Calculated properties

Q: What does PBE+D3(BJ) give for Bi (space group Fmmm)?
A: The DOS within ~0.4 eV of E_F is 0.570 states/eV per atom and the largest normal-mode wavenumber at the simulation cell's Brillouin-zone center is 92.78 cm-1.

Q: What does WC give for titanium tungsten carbide (Ti₃W₃C₅) (space group Cm) (biaxial ε_∥ = +2.4%, (001) plane)?
A: The DOS within ~0.4 eV of E_F is 0.373 states/eV per atom.

Task: estimate the revPBE result for the Pd-Fe-Co-Ni compound PdFe₂CoNi₈ (space group P4/mmm).
Answer: DOS within ~0.4 eV of E_F 1.004 states/eV per atom, spin polarisation in the vicinity of the Fermi level -64.89 % and maximum atom-resolved spin moment 2.861 Bohr magnetons

Q: What does GFN1-xTB (tight binding) give for niobium molybdenum sulfide (Nb₃MoS₈) (space group Pmm2) (remark: doubtful: it relaxed to a cell whose proportions differ from the given one's by over 8%)?
A: The DOS within ~0.4 eV of E_F is 0.712 states/eV per atom.